Computed values

Compound, Symmetry, Case, Method, Remark, Result
amorphous oxide with a metal composition of In:Ga:Zn = 10:1:1, -, "O atom (bonded to 3 In at 2.07 to 2.26 Å), quenched sample no. 1, free of defects", LAK on r²SCAN geometries, such values missed their lab check; a learned potential made the glass, ¹⁷O quadrupole coupling C_Q (eQV_zz/h) 2.27 MHz
bare Mo(110), -, "reaction GaCl3 → GaCl2* + Cl* at a full inhibitor layer of aniline (bound by aniline → C6H6N* + ½ H2; 2.6 per nm²), 1.54 nm² cell, gas at 10 Pa", transition-state theory on r²SCAN+rVV10, "not checked against measurements; from a constrained structure, not a true saddle; the inhibitors move aside, over an unknown barrier; the product can fall back, so it assumes a further step that takes 1 s; with estimated vibrations", "log10(r_net / s⁻¹) per site at 150 °C, competing reactions neglected -6.0; log10(r_net / s⁻¹) per site at 250 °C, competing reactions neglected -4.9; log10(r_net / s⁻¹) per site at 350 °C, competing reactions neglected -5.3"
diamond cubic Si, Fd-3m, "Ag on Si's site, charge -2, spin 1/2, about C1 symmetry, nucleus: Ag with 4 Si at 2.40 to 2.44 Å, part of the defect, 2.44 Å from the atom with the most spin", DD-PBE0 on HSE06 geometries, -, site spin magnetisation (Voronoi-cell integration) 0.160 electrons
hexagonal Si3N4, P63/m, "cleavage along a (10-10) plane decorated with H interstitials, β-Si3N4 type, H coverage of the cleavage plane 4.53 atoms/nm² (1 per primitive 1×1 cell), neutral supercell, cleavage between atomic layers 1.24 Å apart, Si termination on both faces", HSE06 on r²SCAN geometries, not checked against measurements; may depend on the slab's thickness, "relaxed ΔW_sep per H atom (bulk-to-surface E_seg, negative if embrittling) -4.61 eV; relative change in relaxed work of separation with respect to the pure crystal -69.5 %; relaxed cleavage energy (sum over both faces) 1.465 J m-2"
rutile-type TiO2 with 2 substitutional Al on the Ti sublattice and 1 vacancy on the O sublattice per 16-formula-unit cell, -, "coherent (001) epitaxy on RuO2, most stable of the configurations tested, Cm, axes in the ideal rutile setting with a ≤ b", GGA-PBEsol, the same calculation in PBEsol on the r2SCAN+rVV10 structure missed its lab check; the rutile cell can't hold a distortion that may lower it, optical dielectric constant ε_opt (E ∥ a) 6.39; ε_∞ (E ∥ b) 6.39; optical permittivity ε_∞ along c 7.65
Ir(111) with one fcc-bound O atom per four top-layer Ir atoms (2×2 periodicity), -, "surface Ir atom (bonded to 9 Ir, and to N of the adsorbate; 1.1 Å below the adsorbate-free surface's top heavy atom) beside intact adsorbed pyridine, at a coverage of 0.98/nm²", PBEsol ΔSCF on r²SCAN+rVV10 geometries, "its lab check passed, but had no case like this; at best metastable, as a reacted form is lower", "E_B(Ir 4f7/2) (E_F = 0, calibrated to one experimental line) 60.53 eV; Ir 4f7/2 CLS relative to the substrate component -0.28 eV"
amorphous oxide with a metal composition of In:Ga:Zn = 1:3:6, -, "Zn atom (bonded to 4 O; 3.52 Å from the defect) at interstitial H (charge -1; as a hydroxyl; nearest metals Zn at 2.4 Å, Ga at 2.4 Å, Zn at 2.6 Å, Ga at 2.9 Å and Zn at 3.2 Å)", r²SCAN, "not checked against measurements; a learned potential made the glass; it may ionize in a larger cell; metals trap two of the electrons, and in HSE06 such forms are almost never as stable as charge +1; without the cell's charged background, about 0.2 eV higher per unit of positive charge; with the core hole its sign may differ", "ΔE_B(Zn 1s, initial state) with respect to the pristine-film Zn average -0.07 eV; Zn 1s binding energy shift in the initial-state approximation, relative to the same atom without the defect -0.01 eV"
an extra Ru atom in amorphous InGaZnO4, -, Fermi level at mid-gap, HSE06 on r²SCAN geometries, "not checked against measurements; a learned potential made the glass; the cell was lower at charge +3, which isn't counted", energetically favored charge state 4 e